Simulation summary

ruthenium diboride, (100) slab, ≈10-Å-thick layer by DFT-HSE06 => density of electronic states g(E) within roughly 0.2 eV on either side of the Fermi level 0.177 states/eV per atom
Ag3Au4La2 (space group Fmmm, orthorhombic), (001) slab, 14.5-Å-thick slab by DFT-HSE06 (remark: doubtful: it includes the strain energy of another functional's geometry) => surface energy γ 0.8 J/m2
InPdU (space group P-62m, hexagonal) by optB88-vdW => magnetization M 0.8 Bohr magnetons per atom [measured: saturation moment per atom 0.05 μB (Fe2P type, polycrystal, 4.2 K, spontaneous moment)]
EuH6Mg2 (space group P4/mmm, tetragonal), cadmium incorporated on the magnesium sublattice, on 1 of 8 sublattice sites by DFT-PBEsol => net spin magnetisation per cell 27.96 μ_B, maximum atom-resolved spin moment 6.649 μ_B
PbSSnTe (space group P-1, triclinic), neutral missing tellurium atom (next to 2 Pb and 4 Sn), 32 atoms per supercell by DFT-HSE06 => theoretical largest gap near EF 0.889 eV, theoretical energy gap between occupied and unoccupied states 0.000 eV
Sc3Cd2InO8 (space group Cm), Ga substituting for Cd (site 2 of 2), 12.5% Ga by DFT-HSE06 => theoretical largest gap near EF 3.206 eV, theoretical energy gap between occupied and unoccupied states 0.000 eV
BiB2O4F (space group P32), Zn substituting for B (next to 1 F and 3 O), 1 in 6 by DFT-PBEsol => net spin magnetisation per cell 1 μ_B, maximum atom-resolved spin moment 0.278 μ_B
Co3Si (space group P63/mmc), Ru substituting for Si, 1 in 6 by DFT-HSE06 => density of electronic states g(E) within roughly 0.4 eV on either side of the Fermi level 0.553 states/eV per atom
BaBiHgNa (space group F-43m, cubic) by DFT-PBEsol (remark: doubtful) => directionally averaged hole effective mass (harmonic mean) 0.190 m₀
copper(I) dicyanamide (space group Cmcm, orthorhombic), iridium incorporated on the copper sublattice, with 16.7% iridium by HSE06+D3(BJ) (remark: doubtful) => theoretical largest gap near EF 1.031 eV
ScHfPd4Ga2 (space group P-6m2), neutral Ga vacancy, 32-atom cell by DFT-PBEsol => density of electronic states g(E) within roughly 0.4 eV on either side of the Fermi level 0.538 states/eV per atom
GeNiTi (space group P31m, trigonal) by DFT-HSE06 => density of electronic states g(E) within roughly 0.4 eV on either side of the Fermi level 0.391 states/eV per atom